Crystal; Symmetry; System; Theory; Remark; Surface energy σ [J m⁻²]; expt.
rhombohedral AuCu2Sn4; No. 166; (10-11) face, 11.2 Å thick film; DFT-HSE06; doubtful: it includes the strain energy of another functional's geometry; 0.60; -
monoclinic Mo3IrPt2; No. 10; (100) face, 9.7 Å thick film; BEEF-vdW; doubtful: it includes the strain energy of another functional's geometry; 2.38; -
Y3Si; Pnma; (010) surface, 4.5 Å film; DFT-HSE06; doubtful: it includes the strain energy of another functional's geometry; 1.19; -
tetragonal KCuFCl2; No. 140; (100) face, 13.9 Å thick film; DFT-PBEsol; -; 0.23; -
hexagonal ordered In1.5Al0.5O3; No. 187; (11-20) face, 3.4 Å thick film; DFT-r2SCAN; -; 0.97; -
rutile TiO2; No. 136; (110) face, 6.5 Å thick film; DFT-PBEsol; -; 0.43; TiO2 (rutile, P42/mnm): mean surface energy 2.2 J/m² (calorimetry)
Ca2RuZn6; P-3m1; (0001) surface, 5.8 Å film; DFT-r2SCAN; -; 0.90; -
tetragonal HfCu2; No. 139; (110) face, 9.2 Å thick film; DFT-PBEsol; -; 1.70; -
trigonal MoRhCo2; No. 156; (11-20) face, 5.3 Å thick film; DFT (LDA); doubtful: it includes the strain energy of another functional's geometry; 3.06; -
orthorhombic Ti5VRh6; No. 71; (001) face, 18.1 Å thick film; DFT-PBEsol; -; 2.42; -
tetragonal NaBeP; No. 129; (100) face, 11.2 Å thick film; PET-OMat-S (machine-learned potential); -; 0.53; -
tetragonal Ti5Sb3; No. 140; (101) face, 9.6 Å thick film; MS-B86bl; doubtful: it includes the strain energy of another functional's geometry; 0.99; -
orthorhombic Ni3Sn2Sb; No. 63; (110) face, 17.7 Å thick film; DFT-PBEsol; -; 1.39; -
BaLaPd2P2; P-3m1; (11-20) surface, 6.3 Å film; DFT-PBEsol; -; 1.21; -
rhombohedral ordered Hf0.5Ti1.5CN; No. 160; (11-20) face, 4.6 Å thick film; DFT-HSE06; doubtful: it includes the strain energy of another functional's geometry; 3.53; -
tetragonal TiRh8; No. 139; (110) face, 5.7 Å thick film; N12; doubtful: it includes the strain energy of another functional's geometry; 2.38; -